DFT results

| Compound | Symmetry | Case | Theory | Remark | Isotropic hyperfine coupling constant a_iso for ¹¹⁵In [MHz] | ¹¹⁵In anisotropic HF coupling A_aniso (A∥ = A_iso + 2A_aniso) [MHz] |
|---|---|---|---|---|---|---|
| bixbyite In2O3 | #206 | Mg at the In position, charge 0, spin 1/2, on the In site with 6 O at a mean 2.19 Å, about C2 symmetry, nucleus: In with 6 O at 2.17 to 2.23 Å, 2.23 Å from the atom with the most spin, mean of 2 alike | HSE06 | a lower, rearranged state exists; the isotropic part lacks core polarization | -62.2 | -1.53 |